DFT results

[HSE06] 4H-SiC (P63mc), Ni on Si's site, 4H polytype, charge -2, spin 1, on the hexagonal site of Si, about C3v symmetry, nucleus: C with 3 Si at 1.82 to 1.83 Å and 1 Ni at 2.02 Å, 2.02 Å from the atom with the most spin, mean of 3 alike: ¹³C Fermi contact term a = 9.84 MHz, axial component b of the carbon-13 hyperfine tensor (A∥ = a + 2b) = 3.96 MHz, site spin magnetisation (Voronoi-cell integration) = 0.073 electrons, PAW-sphere s spin population of the atom = 0.003 electrons, atomic p spin population ρp (PAW sphere) = 0.034 electrons
[harmonic transition-state theory on optB88-vdW//rev-vdW-DF2] Ir(CH2CHCH2)2(CH2CCH2)* → Ir(CH2CHCH2)2* + CH2CCH2* on Si-terminated IrSi(011) (b < a < c) (remark: the same calculation in rev-vdW-DF2 missed its lab check on barriers; the barrier may be far too high, as the path may not begin at the reactant's lowest pose; no saddle was found on the path): log10 of the rate constant of the forward reaction in s⁻¹ at 200 °C = 5.3, log10 of the rate constant of the forward reaction in s⁻¹ at 300 °C = 7.0, log10 of the rate constant of the forward reaction in s⁻¹ at 400 °C = 8.2, log10 of the reverse reaction rate per site in s⁻¹ at unit coverages and 300 °C = 7.3
[PBE0-D3(BJ)//ωB97X-D3(BJ)] gas-phase dissociative electron attachment e⁻ + Hf(MeCp)2Me → Hf(MeCp)Me + MeCp⁻ (remark: not checked against measurements): thermochemical threshold at 0 K = 3.12 eV
[r²SCAN] Ag, titanium at a substitutional site: local moment of the impurity atom = 1.4 μ_B, defect-induced change in total magnetic moment = 1.9 μ_B
[HSE06] V_O + 2 H near the a-HfO2/a-InGa3Zn2O8 interface, 1.0 angstroms inside the HfO2 (amorphous) from interface 1 (remark: one site in one model; includes a wider rearrangement of the stack; a lower structure may be missing; the passivant doesn't stay bonded at the defect; not checked against measurements): reaction energy of passivation with H2 as the atomic reservoir, EF at midgap of amorphous InGa3Zn2O8 (negative if exothermic) = -3.13 eV
[r²SCAN] amorphous Ga2O3 (a-Ga2O3), Ga atom (bonded to 5 O; to 6 O without the defect; 3.34 Å from the defect) at interstitial H (charge +1; as a hydroxyl; nearest metals Ga at 2.4 Å, Ga at 2.5 Å, Ga at 2.8 Å, Ga at 3.3 Å and Ga at 3.3 Å) (remark: not checked against measurements; a learned potential made the glass; includes a lasting rearrangement of the glass; without the cell's charged background, about 0.2 eV higher per unit of positive charge; with the core hole its sign may differ): Ga 1s binding energy shift without final-state effects, relative to the Ga average in the defect-free film = -0.11 eV, defect-induced initial-state shift in the Ga 1s binding energy of the same atom = 0.35 eV
[r2SCAN on rescaled PBEsol geometries] Co (P63/mmc), free-standing 0.93 nm diameter [10-10] nanowire, 28 atoms per repeat: maximum magnetic moment per atomic site = 2.04 μ_B, min. on-site moment μ_min (negative if antiparallel to μ_max) = 1.82 μ_B, signed sum of atomic magnetic moments in the 28-atom cell = 53.28 μ_B
[r²SCAN] Si3Ge in the P-4m2 structure with 12.5% N occupancy of the Ge sublattice (1.5×10²¹ cm⁻³), ordered alloy, periodic array of neutral dopants, at the undoped r2SCAN lattice, site symmetry m, no spin-orbit coupling (remark: not checked against measurements; another form is close in energy, and other methods may prefer it; the conduction band edge is ill-defined): shift on doping of the fourth-lowest level into which the conduction band edge splits (majority spin) = 0.787 eV, spectral weight of the fourth-lowest level into which the conduction band edge splits (majority spin) = 18 %
[HSE06 on r2SCAN geometries] amorphous In-Ga-Zn-O (In:Ga:Zn = 2:1:1), Zn atom (bonded to 4 O; 3.86 Å from the defect) at an O vacancy holding one H (charge +1; as H on metal; the missing O was bonded to 1 Ga and 2 Zn; nearest metals Ga at 1.9 Å, Zn at 2.0 Å, Zn at 2.8 Å, Zn at 3.0 Å and Zn at 3.3 Å) (remark: such values missed their lab check; a learned potential made the glass): C_Q (e²qQ/h) of ⁶⁷Zn = 25.5 MHz
[PBEsol ΔSCF on r2SCAN+rVV10 geometries] MgO(111) (hydroxylated, bridging OH: 13.1 nm⁻²), Al atom (bonded to 3 Cl, and to 3 O of the surface) of intact adsorbed AlCl3, coverage 1.09 × 10¹⁴ cm⁻² (remark: not checked against measurements): Al 2p3/2 CLS relative to Al coordinated to 3 Cl in an isolated AlCl3 molecule = -5.41 eV
[RPBE ΔSCF on r2SCAN+rVV10 geometries] bare TiSi2 (001) substrate (C54 phase), surface Ti atom (bonded to 7 Si, and to N of the adsorbate; level with the adsorbate-free surface's top heavy atom) beside intact adsorbed aniline, coverage 0.64 × 10¹⁴ cm⁻² (remark: its lab check passed, but had no case like this; the thin slab distorts; the surface is metastable, as it has a lower form; its calibration, in a metal, may not carry over; a bond of the surface opens): Ti 2p3/2 core-electron binding energy (CEBE) from EF on a scale anchored to one measured line = 453.91 eV
[r²SCAN] InGaZnO4 (amorphous, quench rate = 270 K/ps), O atom (bonded to 1 In, 2 Ga and 1 Zn at 1.87 to 2.32 Å), pristine, quenched model 6 (remark: such values missed their lab check; a learned potential made the glass): NQCC C_Q for ¹⁷O = -3.53 MHz, asymmetry parameter η of the electric field gradient tensor = 0.59
[r2SCAN+rVV10] P21/c Hf0.5Zr0.5O2 with 6.25% of the cations replaced by Lu, charge-balanced by O vacancies at 1.56% site concentration, on a (111) polar-phase template at +2% epitaxial strain, in its own energetically favored orientation, one Hf15Zr15Lu2O63 quasirandom configuration: effective coordination number (ECN) of Lu = 6.2, mean bond length at Lu sites = 2.200 Å, effective coordination number (ECN) of Hf = 6.7, mean bond length at Hf sites = 2.124 Å, effective coordination number (ECN) of Zr = 6.6, mean bond length at Zr sites = 2.136 Å
[r²SCAN] GaN (P63mc), Zn on Ga's site at the inversion domain boundary of the type IDB* on (10-10), charge state -1: QTAIM charge of Zn in the site adjacent to the fault plane = 1.12 e, nearest-neighbor distance of Zn on the site nearest the fault plane = 1.987 Å, QTAIM charge of Zn at a site remote from the fault = 1.12 e, distance between Zn and its closest neighboring atom, far from the fault = 2.018 Å
[ωB97X-D3(BJ)] gaseous WSCl4⁺, doublet, cation of: tetrachlorosulfidotungsten: Hirshfeld charge on W = 0.60 e, Hirshfeld charge on S = 0.13 e, least positive chlorine partial atomic charge (Hirshfeld) = 0.05 e, most positive chlorine Hirshfeld atomic charge = 0.08 e, Hirshfeld spin on W = -0.05, Hirshfeld spin on S = 0.84
[HSE06 on r2SCAN+rVV10 geometries] wurtzite GaN with B on 4.17% of the cation sites, (0001) film at +1% biaxial strain, one quasi-random Ga46B2N48 cell, uniform polarization reversal through the layered hexagonal structure: calculated energy band gap (at the transition state) = 3.28 eV
[r2SCAN+rVV10] wurtzite Al0.67Sc0.33N with La on 16.7% of the cation sites, (0001) film at -1% biaxial strain, one quasi-random Al24Sc16La8N48 cell, single domain (remark: this method missed its lab check): clamped-film piezoelectric coefficient d33,f along the film normal = 9.03 pm/V
[B3LYP-D4/C-PCM with no outer waters] [Ru(HO2)3(H2O)3] species in an aqueous medium, octahedral, doublet, ligand bound by 3 O, protonated at O ×3; ligand, in any protonation state: peroxide: O–H bond length for the most positively charged H = 0.972 Å, zero-point energy = 333.9 kJ/mol, coordination number of ruthenium = 6
[ωB97M-V/SMD//B3LYP-D4] Si–O bond-breaking reaction of the SiO2 model cluster Si(OH)3-OSiH3 with HF and H3PO4 in water, 3 additional explicit water molecules, 1 M preassociated etchant, associative pathway (remark: this method missed its lab check; in ωB97M-V/SMD it lies below a neighboring minimum, so is no barrier from that side): G(TS2) − G(separated reactants) for H transfer at 25 °C = 40.4 kJ/mol, ΔG(TS3, Si–O cleavage) vs. separated reactants at 25 °C = 35.3 kJ/mol
[r2SCAN+rVV10] Mo(CO)6 adsorbed on freestanding graphene, coverage 0.77 × 10¹⁴ cm⁻², molecular state (remark: not checked against measurements): adsorption energy, negative when adsorption is favourable = -0.41 eV
[r²SCAN] W (Im-3m), uniaxial strain εzz, z ⊥ (111), εxx = εyy = εxy = 0: in-plane normal stress component parallel to [1-10] at the stress maximum (positive if tensile) = 33.8 GPa, in-plane normal stress perpendicular to [1-10] at maximum stress (tension positive) = 33.8 GPa, shortest W–W bond length at peak stress among bonds present in the unstrained crystal = 2.86 Å, longest W–W bond length at peak stress (bonds as defined in the unstrained crystal) = 3.65 Å
[harmonic transition-state theory on r2SCAN+rVV10//rev-vdW-DF2] reaction TiHCl3* + H* → TiCl3* + H2* on Al-terminated Al3Ti(110) (remark: the same calculation in rev-vdW-DF2 missed its lab check on barriers; may include the slab's own magnetism; the saddle is only one stage's, and another may be higher; DFT didn't follow the whole path): log10 of the reverse reaction rate per site in s⁻¹ at unit coverages and 300 °C = 6.5
[RPBE//rev-vdW-DF2] decomposition of adsorbed CH2C(CH2)NC to adsorbed CH2CCH2 and adsorbed CN on Ni/Si-terminated NiSi(111): energy barrier for the surface reaction from the adsorbed initial state = 0.65 eV
[LDA] rock-salt MgO supercell with 4 of its 16 Mg atoms replaced by Be, one quasi-random cell, (001) film clamped to the lattice of VN, space group P1, pseudocubic axes a ≤ b (remark: the same calculation in r2SCAN+rVV10 missed its lab check; r2SCAN+rVV10 missed a lab check of how strain shifts anatase's soft mode): frequency of the a-polarised soft phonon = 529 cm^-1, frequency of the b-polarised soft phonon = 170 cm^-1, c-axis soft-mode frequency = 263 cm^-1, soft-mode fraction of the ionic dielectric tensor component ε_ion,aa = 0.12, fraction of the b-axis ionic permittivity due to the soft mode = 0.10, relative contribution of the soft mode to the lattice dielectric constant along c = 0.08